DFT results

GGA-PBEsol predicts that layered hexagonal AlN co-doped with 8.33 cat% Mg and 8.33 cat% Zr, held flat (Al40Mg4Zr4N48 SQS supercell, one configuration, coherent with wurtzite (0001) at 0% biaxial strain) (remark: not checked against measurements) has an energy relative to the wurtzite film of 287.4 meV per formula unit. LDA predicts that layered hexagonal AlN co-doped with 8.33 cat% Mg and 8.33 cat% Ti, held flat (Al40Mg4Ti4N48 SQS supercell, one configuration, coherent with wurtzite (0001) at +3% biaxial strain) (remark: not checked against measurements) has an energy relative to the wurtzite film of 88.3 meV per formula unit. HSE06 on r²SCAN+rVV10 geometries predicts that layered hexagonal (held flat) AlN with Zn on 16.7% of the cation sites and Zr on 16.7% of the cation sites (clamped to the wurtzite phase's (0001) plane at +3% biaxial strain, one quasi-random Al32Zn8Zr8N48 cell) (remark: not checked against measurements) has an energy relative to the wurtzite film of 150.3 meV per formula unit. r²SCAN gives Cd-doped layered hexagonal ZnO (8.33% of cation sites, layers held flat) (Zn44Cd4O48 SQS supercell, one configuration, coherent with wurtzite (0001) at 0% biaxial strain) (remark: not checked against measurements) an energy relative to the wurtzite film of 243.0 meV per formula unit. HSE06 on r²SCAN+rVV10 geometries predicts that layered hexagonal GaN co-doped with 16.7 cat% Ca and 16.7 cat% Zr, held flat (Ga32Ca8Zr8N48 SQS supercell, one configuration, coherent with wurtzite (0001) at -2% biaxial strain) (remark: not checked against measurements) has an energy relative to the wurtzite film of 403.5 meV per formula unit.